First-principles data

When trigonal Li2Ta2O3F6 in P3121 is calculated with r2SCAN, the calculated E_g (direct) is 4.43 eV and the calculated fundamental gap including spin–orbit effects is 4.28 eV. We ran r2SCAN on tetragonal BaPdSn6 in P4/mmm and found that its minimum Pd–Sn interatomic distance is 2.87 Å, its minimum Sn–Sn interatomic distance is 3.07 Å and its minimum Ba–Sn interatomic distance is 3.74 Å. When La2RhB10 in Pbam is calculated with r2SCAN, the shear modulus G is 148 GPa, the Young modulus is 352 GPa, the Poisson's coefficient ν is 0.19, the mass per unit volume is 5.76 g/cc, the bulk modulus (K) is 190 GPa and the universal anisotropy is 0.31. We ran r2SCAN on orthorhombic ordered Zr1.5Ti0.5In in Cmmm and found that its reflectivity at 450 nm is 49 %, its reflectivity at 550 nm is 55 %, its reflectivity at 633 nm is 58 % and its reflectivity at 650 nm is 58 %.